First-principles data

r2SCAN meta-GGA gives the (11-1) Ba2SrWO6 surface [C2/m, monoclinic] a specific surface energy of 0.88 J/m2.

r2SCAN meta-GGA predicts that the (11-20) CaBi3O6 surface [R-3, rhombohedral] has a specific surface energy of 0.23 J/m2.

r2SCAN meta-GGA predicts that the (010) YSc2S4 surface [Cmmm, orthorhombic] has a specific surface energy of 0.56 J/m2.

r2SCAN meta-GGA predicts that the (110) Cu2HgO4 surface [I4_1/a, tetragonal] has a specific surface energy of 1.12 J/m2.

r2SCAN meta-GGA gives the (100) MgMnFe surface [Amm2, orthorhombic] a specific surface energy of 1.63 J/m2.

r2SCAN meta-GGA gives the (120) Nb3As surface [P4_2/n, tetragonal] a specific surface energy of 1.97 J/m2.

r2SCAN meta-GGA gives the (001) Dy3Sc2S7 surface [C2/m, monoclinic] a specific surface energy of 0.71 J/m2.

r2SCAN meta-GGA gives the (010) SrZr2O5 surface [Cmcm, orthorhombic] a specific surface energy of 1.01 J/m2.